{"formula": "InGaZnO4 (amorphous, low density, 4.75 g/cm³)", "case": "O atom (bonded to 2 Ga and 1 Zn; 3.11 Å from the defect) at an O vacancy (charge +2; the missing O was bonded to 1 Ga and 2 Zn; nearest metals Ga at 2.5 Å, Zn at 2.8 Å, Zn at 2.9 Å, In at 3.0 Å and Ga at 3.7 Å)", "xc": "r2SCAN", "remark": "such values missed their lab check; a learned potential made the glass", "¹⁷O quadrupolar coupling constant C_Q [MHz]": 6.23, "quadrupolar asymmetry": 0.71}
{"formula": "amorphous oxide with a metal composition of In:Ga:Zn = 2:1:2", "case": "O atom (bonded to 1 In, 1 Ga and 1 Zn; 3.25 Å from the defect) at interstitial H (charge +1; as a hydroxyl; nearest metals In at 2.6 Å, Zn at 2.7 Å, In at 2.7 Å, In at 2.7 Å and In at 2.8 Å)", "xc": "HSE06 on r2SCAN geometries", "remark": "such values missed their lab check; a learned potential made the glass", "¹⁷O quadrupolar coupling constant C_Q [MHz]": -3.46}
{"formula": "amorphous oxide with a metal composition of In:Ga:Zn = 2:1:1", "case": "O atom (bonded to 4 In; 2.46 Å from the defect) at interstitial H (charge -1; as a hydroxyl; nearest metals Zn at 2.3 Å, In at 2.6 Å, In at 2.7 Å, In at 3.0 Å and In at 3.0 Å)", "xc": "r2SCAN", "remark": "such values missed their lab check; a learned potential made the glass; it may ionize in a larger cell; metals trap two of the electrons, and in HSE06 such forms are almost never as stable as charge +1; the sign means little, as η is near 1", "¹⁷O quadrupolar coupling constant C_Q [MHz]": 3.19, "quadrupolar asymmetry": 0.94}
{"formula": "amorphous In-Zn-O with In:Zn = 1:1", "case": "O atom (bonded to 3 In and 1 Zn; 2.62 Å from the defect) at interstitial H (charge -1; as H on metal; nearest metals Zn at 1.6 Å, Zn at 1.8 Å, In at 2.6 Å, In at 2.8 Å and Zn at 3.2 Å)", "xc": "r2SCAN", "remark": "such values missed their lab check; a learned potential made the glass; usually not the lowest form at this charge; includes a lasting rearrangement of the glass", "¹⁷O quadrupolar coupling constant C_Q [MHz]": -1.95, "quadrupolar asymmetry": 0.52}